DFT results

Fe6CoGe (P4/mmm)
functional: DFT (r2SCAN)
spectral reflectance R(λ) at 450 nm: 53 %
spectral reflectance R(λ) at 550 nm: 55 %
spectral reflectance R(λ) at 633 nm: 56 %
spectral reflectance R(λ) at 650 nm: 56 %

Sn4AuNiSr2 (#38)
functional: DFT (r2SCAN)
spectral reflectance R(λ) at 450 nm: 48 %
spectral reflectance R(λ) at 550 nm: 45 %
spectral reflectance R(λ) at 633 nm: 46 %
spectral reflectance R(λ) at 650 nm: 47 %

tricobalt diphosphide (#115)
functional: DFT (r2SCAN)
spectral reflectance R(λ) at 450 nm: 49 %
spectral reflectance R(λ) at 550 nm: 55 %
spectral reflectance R(λ) at 633 nm: 55 %
spectral reflectance R(λ) at 650 nm: 55 %

Ga2Sn2Bi (P4/mbm)
functional: r²SCAN+rVV10
spectral reflectance R(λ) at 450 nm: 83 %
spectral reflectance R(λ) at 550 nm: 85 %
spectral reflectance R(λ) at 633 nm: 87 %
spectral reflectance R(λ) at 650 nm: 87 %

Zn6Ca5Sr (#65)
functional: DFT (r2SCAN)
spectral reflectance R(λ) at 450 nm: 58 %
spectral reflectance R(λ) at 550 nm: 57 %
spectral reflectance R(λ) at 633 nm: 46 %
spectral reflectance R(λ) at 650 nm: 44 %

IrW3Ta4 (#47)
functional: DFT (r2SCAN)
spectral reflectance R(λ) at 450 nm: 54 %
spectral reflectance R(λ) at 550 nm: 58 %
spectral reflectance R(λ) at 633 nm: 63 %
spectral reflectance R(λ) at 650 nm: 63 %

CaY4Cu5 (P4/mmm)
functional: DFT (r2SCAN)
spectral reflectance R(λ) at 450 nm: 32 %
spectral reflectance R(λ) at 550 nm: 41 %
spectral reflectance R(λ) at 633 nm: 51 %
spectral reflectance R(λ) at 650 nm: 58 %

PtBaGe2 (#63)
functional: DFT (r2SCAN)
spectral reflectance R(λ) at 450 nm: 40 %
spectral reflectance R(λ) at 550 nm: 41 %
spectral reflectance R(λ) at 633 nm: 42 %
spectral reflectance R(λ) at 650 nm: 42 %

La2Cu15Zn2 (R-3m)
functional: DFT (r2SCAN)
spectral reflectance R(λ) at 450 nm: 55 %
spectral reflectance R(λ) at 550 nm: 62 %
spectral reflectance R(λ) at 633 nm: 70 %
spectral reflectance R(λ) at 650 nm: 73 %

BiAu4Ca3 (#166)
functional: DFT (r2SCAN)
spectral reflectance R(λ) at 450 nm: 59 %
spectral reflectance R(λ) at 550 nm: 60 %
spectral reflectance R(λ) at 633 nm: 60 %
spectral reflectance R(λ) at 650 nm: 60 %

Sr6P3O2 (#139)
functional: r²SCAN+rVV10
spectral reflectance R(λ) at 450 nm: 20 %
spectral reflectance R(λ) at 550 nm: 15 %
spectral reflectance R(λ) at 633 nm: 13 %
spectral reflectance R(λ) at 650 nm: 13 %

Ni4Cu3CaO12 (#204)
functional: r²SCAN+U
spectral reflectance R(λ) at 450 nm: 36 %
spectral reflectance R(λ) at 550 nm: 29 %
spectral reflectance R(λ) at 633 nm: 36 %
spectral reflectance R(λ) at 650 nm: 37 %